an M-phase (P21/c) HfO2 (110) film with 8 layers of metal ions and vacuum on both sides (with 5 H2O taken up on each face per 38 Å² cell) was studied in r2SCAN+rVV10 (remark: not checked against measurements), where its cation interlayer distance d_1,2, counted from the surface and averaged over the two sides of the slab equals 1.533 Å, its cation interlayer distance d_2,3, counted from the surface and averaged over the two sides of the slab equals 2.077 Å, its cation interlayer distance d_3,4, counted from the surface and averaged over the two sides of the slab equals 1.525 Å and its cation interlayer distance d_4,5, counted from the surface and averaged over the two sides of the slab equals 2.089 Å.

Within r2SCAN+rVV10, a free-standing (101) film of 8 cation layers cut from polar orthorhombic (Pca21) Hf0.5Zr0.5O2 (polar axis c, Hf and Zr in alternate planes, at +1.5% biaxial strain, bare) (remark: not checked against measurements; it may have no barrier to the lower form; only metastable) is found to have a cation-plane spacing d(1–2), numbered inwards from the face at the positive end of the polarisation of 1.291 Å, a cation-plane spacing d(2–3), numbered inwards from the face at the positive end of the polarisation of 2.071 Å, a cation-plane spacing d(3–4), numbered inwards from the face at the positive end of the polarisation of 1.658 Å, a cation-plane spacing d(4–5), numbered inwards from the face at the positive end of the polarisation of 1.820 Å, a cation-plane spacing d(5–6), numbered inwards from the face at the positive end of the polarisation of 1.815 Å and a cation-plane spacing d(6–7), numbered inwards from the face at the positive end of the polarisation of 1.914 Å.

Within r2SCAN+rVV10, an unsupported (001) nanosheet comprising 2 cationic layers of orthorhombic Pbcn-ZrO2 (indexed on a 5.0 × 5.6 × 5.2 Å cell, bare) (remark: not checked against measurements; the Pbcn crystal isn't quite a minimum; the film left that phase as it relaxed, and what it became depends on the search) is found to have a cation interlayer distance d_1,2, counted from the surface and averaged over the two sides of the slab of 2.769 Å.

Within r2SCAN+rVV10, a free-standing slab model of the anatase (I41/amd) TiO2 (001) surface containing 3 cation layers (bare) (remark: not checked against measurements) is found to have a cation interlayer distance d_1,2, counted from the surface and averaged over the two sides of the slab of 2.330 Å.

Within r2SCAN+rVV10, a free-standing SnO2(101) thin film (rutile, P42/mnm, 6 cation layers) (at +2% biaxial strain, bare) (remark: not checked against measurements) is found to have a cation interlayer distance d_1,2, counted from the surface and averaged over the two sides of the slab of 2.563 Å, a cation interlayer distance d_2,3, counted from the surface and averaged over the two sides of the slab of 2.625 Å and a cation interlayer distance d_3,4, counted from the surface and averaged over the two sides of the slab of 2.606 Å.